Computed values

Compound	Symmetry	System	Theory	Remark	Result
Al₂O₃-on-Al₀.₂₅Ga₀.₇₅N heterostructure with (0001) substrate orientation	-	Ga atom (bonded to 3 N at 1.92 to 1.95 Å and 1 S at 2.26 Å; bonded to the added S; 1.7 Å into the Al0.25Ga0.75N from the interface at the N face (000-1) of Al0.25Ga0.75N) at an N dangling bond (backed by two Ga and one Al) with S in place of the N (charge 0; 0.6 Å into the Al0.25Ga0.75N from the interface at the N face (000-1) of Al0.25Ga0.75N) in a stack	PBEsol ΔSCF on HSE06 geometries	atoms' shifts narrowly missed their lab check; one small model of the interface; the glass has partly ordered	Ga 2p binding energy shift with respect to the same atom without the defect 0.06 eV; Ga 2p initial-state shift referenced to the same atom without the defect 0.23 eV; ΔE_B^final(Ga 2p), screening term only, vs. the same atom without the defect -0.17 eV
CH₃OH(ads) → CH₃(ads) + OH(ads) on Rh(111) at an acac precoverage of 1.3 nm⁻²	-	1.57 nm² cell, acac: acetylacetonate	harmonic transition-state theory on optB88-vdW//rev-vdW-DF2	the same calculation in rev-vdW-DF2 missed its lab check on clean surfaces' barriers	log₁₀ of the forward rate constant k_f (s⁻¹) at 200 °C -6.6; log₁₀ of the forward rate constant k_f (s⁻¹) at 300 °C -3.2; log₁₀ of the forward rate constant k_f (s⁻¹) at 400 °C -0.7; 300 °C reverse rate constant per site at unit coverages, log10(k/s⁻¹) -3.9; common logarithm of the reaction probability per surface collision from the gas phase at 300 °C, layer blocking not included -12.4
OsAl	Pm3̄m, cubic	point defect Ta_Os	DFT (r2SCAN)	not checked against measurements	dissolution energy of Ta with elemental bulk Ta and Os as reference states 0.37 eV
exchange reaction SiHCl(CH₃)₂(g) + BH₃(g) → SiH₂ClCH₃(g) + BH₂CH₃(g)	-	-	PBE0-D3(BJ)//ωB97X-D3(BJ)	not checked against measurements	activation enthalpy at 298 K relative to the separated reactants on the singlet surface 29.1 kJ/mol